Computed values

Calculations on cleavage fracture on a (111) plane decorated with Si_Pt substitutional defects in platinum (Pt) (Fm-3m) (3.72 Si per nm² or 1 per 4 primitive cells of the plane, neutral cell, cut between atomic planes 2.27 Å apart) with PBEsol on rescaled r²SCAN geometries (remark: not checked against measurements) yield an ideal work of separation to form two relaxed surfaces of 3.28 J/m2.
Calculations on brittle cleavage on a (0001) plane containing an interstitial hydrogen layer in cobalt (Co) (P63/mmc) (6.37 H per nm² or 1 per 3 primitive cells of the plane, neutral cell, cut between atomic planes 1.98 Å apart) with r²SCAN on rescaled PBEsol geometries (remark: not checked against measurements) yield an ideal work of separation to form two relaxed surfaces of 3.65 J/m2.
Calculations on cleavage fracture on (10-11) planes in beryllium (Be) (P63/mmc) (cut between atomic planes 1.43 Å apart) with PBEsol on rescaled r²SCAN geometries (remark: not checked against measurements) yield a relaxed W_sep (1×1 cell, total for the two surfaces) of 4.15 J/m2, an unrelaxed work of separation (both surfaces combined) of 4.24 J/m2 and a maximum traction under rigid separation (estimated at the r2SCAN peak-traction opening) of 37.0 GPa.
Calculations on cleavage on the (111) plane of RhAl (Pm-3m) (cut between atomic planes 0.86 Å apart, with Al outermost on one side and Rh on the other) with RPBE on rescaled r²SCAN geometries (remark: not checked against measurements) yield a relaxed W_sep (1×1 cell, total for the two surfaces) of 4.04 J/m2, an unrelaxed work of separation (both surfaces combined) of 4.34 J/m2 and a maximum traction under rigid separation (estimated at the r2SCAN peak-traction opening) of 25.6 GPa.
With HSE06 on r²SCAN geometries, we obtain for cleavage fracture on (110) planes in gallium antimonide (GaSb) (F-43m) (cut between atomic planes 2.17 Å apart, with Ga and Sb outermost on both sides) (remark: not checked against measurements) a relaxed W_sep (1×1 cell, total for the two surfaces) of 1.074 J/m2.
With r²SCAN+rVV10 on r²SCAN geometries, we obtain for cleavage through a sheet of Bi on Cu sites in the (111) plane of Cu (Fm-3m) (4.52 Bi per nm² or 1 per 4 primitive cells of the plane, neutral cell, cut between atomic planes 2.06 Å apart) (remark: not checked against measurements; the guests by themselves already part the crystal) an ideal work of separation to form two relaxed surfaces of 1.378 J/m2.
With RPBE on rescaled r²SCAN geometries, we obtain for cleavage through a sheet of interstitial H in the (111) plane of Al (Fm-3m) (4.84 H per nm² or 1 per 3 primitive cells of the plane, neutral cell, cut between atomic planes 2.30 Å apart) (remark: not checked against measurements) an ideal work of separation to form two relaxed surfaces of 1.117 J/m2.
With PBEsol on rescaled r²SCAN geometries, we obtain for cleavage fracture on (0001) planes in zirconium diboride (ZrB2) (P6/mmm) (AlB2-type structure, cut between atomic planes 1.78 Å apart, with Zr outermost on one side and B on the other) (remark: not checked against measurements; may be of another magnetic state) a relaxed W_sep (1×1 cell, total for the two surfaces) of 8.38 J/m2, an unrelaxed work of separation (both surfaces combined) of 8.59 J/m2 and a maximum traction under rigid separation (estimated at the r2SCAN peak-traction opening) of 49.6 GPa.
With RPBE on rescaled r²SCAN geometries, we obtain for cleavage fracture on a (111) plane decorated with Si_Rh substitutional defects in rhodium (Rh) (Fm-3m) (4.0 Si per nm² or 1 per 4 primitive cells of the plane, neutral cell, cut between atomic planes 2.19 Å apart) (remark: not checked against measurements) an ideal work of separation to form two relaxed surfaces of 3.41 J/m2.
With RPBE on rescaled r²SCAN geometries, we obtain for cleavage fracture on (211) planes in ruthenium aluminide (RuAl) (Pm-3m) (cut between atomic planes 1.22 Å apart, with Ru and Al outermost on both sides) (remark: not checked against measurements; may be of another magnetic state) a relaxed W_sep (1×1 cell, total for the two surfaces) of 4.70 J/m2, an unrelaxed work of separation (both surfaces combined) of 4.83 J/m2 and a maximum traction under rigid separation (estimated at the r2SCAN peak-traction opening) of 29.9 GPa.
With r²SCAN+rVV10 on r²SCAN geometries, we obtain for cleavage fracture on (111) planes in tantalum carbide (TaC) (Fm-3m) (cut between atomic planes 1.29 Å apart, with C outermost on one side and Ta on the other) (remark: not checked against measurements) a relaxed W_sep (1×1 cell, total for the two surfaces) of 9.29 J/m2, an unrelaxed work of separation (both surfaces combined) of 10.87 J/m2 and a maximum traction under rigid separation (estimated at the r2SCAN peak-traction opening) of 72.0 GPa.
With r2SCAN, we obtain for cleavage on the (111) plane of SiC (F-43m) (cut between atomic planes 1.89 Å apart, with Si outermost on one side and C on the other) (remark: not checked against measurements; may depend on the slab's thickness) a relaxed W_sep (1×1 cell, total for the two surfaces) of 6.95 J/m2, an unrelaxed work of separation (both surfaces combined) of 7.48 J/m2 and a rigid W_sep per broken bond of 3.84 eV.